Calculated properties

* CsI (cesium iodide) (Fm-3m), +3% biaxial strain in the (001) plane, other dimensions held: LAK lowest optical phonon at the zone centre (negative if imaginary) 55.67 cm⁻¹
* Fe2Pb (P6_3/mmc): MACE-MPA-0 (machine-learned potential) lowest optical phonon at the zone centre (negative if imaginary) -57.71 cm⁻¹
* TiFe (Pm-3m), +3.6% biaxial strain in the (001) plane, other dimensions held: GGA-PBE lowest optical phonon at the zone centre (negative if imaginary) 207.0 cm⁻¹
* PbSnSTe (R3m), at 1 GPa: PET-OMAD-S (machine-learned potential) lowest optical phonon at the zone centre (negative if imaginary) 54.41 cm⁻¹
* CaMgV2P4 (P4/mmm): GGA-PBE lowest optical phonon at the zone centre (negative if imaginary) -150.8 cm⁻¹
* PtCu (P4/mmm), at 3 GPa: GGA-PBE lowest optical phonon at the zone centre (negative if imaginary) 147.0 cm⁻¹
* CsCl-type AuMg, +1.2% uniaxial strain along [001]: PET-OMat-S (machine-learned potential) lowest optical phonon at the zone centre (negative if imaginary) 186.5 cm⁻¹
* BaTiSe3 (barium titanium selenide) (Amm2): SevenNet-l3i5 (machine-learned potential) lowest optical phonon at the zone centre (negative if imaginary) 30.86 cm⁻¹
* HfC (hafnium carbide) (P6_3mc): GGA-PBEsol lowest optical phonon at the zone centre (negative if imaginary) 72.07 cm⁻¹
* Al2Cu (P-3m1), +1.5% uniaxial strain along [1-100], other dimensions held: revPBE lowest optical phonon at the zone centre (negative if imaginary) 154.1 cm⁻¹
* SnGe (P6_3mc), -1.6% uniaxial strain along [11-20]: PET-OMat-S (machine-learned potential) lowest optical phonon at the zone centre (negative if imaginary) 33.54 cm⁻¹
* TiSi (titanium monosilicide) (Cmmm), +3% biaxial strain in the (010) plane: GGA-PBEsol lowest optical phonon at the zone centre (negative if imaginary) 185.2 cm⁻¹
* MgZnO2 (R-3m): GGA-PBEsol lowest optical phonon at the zone centre (negative if imaginary) 108.4 cm⁻¹, mean electronic relative permittivity 4.108, long-wavelength refractive index (mean over directions) 2.027, birefringence (extraordinary less ordinary index) -0.039
* SnO2 (tin dioxide) (P4_2/nmc): GGA-PBE lowest optical phonon at the zone centre (negative if imaginary) 35.22 cm⁻¹
* GaSb (gallium antimonide) (P4/mmm): GGA-PBEsol lowest optical phonon at the zone centre (negative if imaginary) 29.82 cm⁻¹
* Ni3Sn (Fm-3m): GGA-PBE lowest optical phonon at the zone centre (negative if imaginary) 155.1 cm⁻¹
* HfSnS4 (P2/m), +1.5% biaxial strain in the (100) plane: SevenNet-l3i5+D3(BJ) (machine-learned potential) lowest optical phonon at the zone centre (negative if imaginary) 65.55 cm⁻¹
* Mn2ZrSnO6 (R3): rigid-ion Morse (force field) lowest optical phonon at the zone centre (negative if imaginary) 135.6 cm⁻¹
* CoPtSi2 (P2_1): PET-OMat-S (machine-learned potential) lowest optical phonon at the zone centre (negative if imaginary) 78.06 cm⁻¹
* MgSiO3 (magnesium metasilicate) (C2/m): GGA-PBE lowest optical phonon at the zone centre (negative if imaginary) 141.8 cm⁻¹
* 4H-germanium, +1.12% shear strain between [1-100] and [0001]: DFT-LDA lowest optical phonon at the zone centre (negative if imaginary) 49.91 cm⁻¹
* wurtzite indium phosphide (P6_3mc): Vashishta (force field) lowest optical phonon at the zone centre (negative if imaginary) 78.58 cm⁻¹
* Sr2NbSnO6 (P4/mmm): CHGNet 0.3.0 (machine-learned potential) lowest optical phonon at the zone centre (negative if imaginary) -95.03 cm⁻¹
* zinc-blende indium arsenide, -3% biaxial strain in the (001) plane: SCAN lowest optical phonon at the zone centre (negative if imaginary) 217.1 cm⁻¹